Calculations on zirconium monocarbide (space group P63/mmc, #194) with PET-MAD-S 1.6 (machine-learned potential) yield a formation energy of -0.85 eV per atom. Measurements on ZrC (cubic, Fm-3m) find a formation enthalpy of -197 kJ/mol.
With MACE-MPA-0 (machine-learned potential), we obtain for lanthanum(III) oxide (space group Pnma, #62) a formation energy of -3.52 eV per atom. When La2O3 (hexagonal, P-3m1) is measured, the formation enthalpy is -428.7 kcal/mol (298.15 K).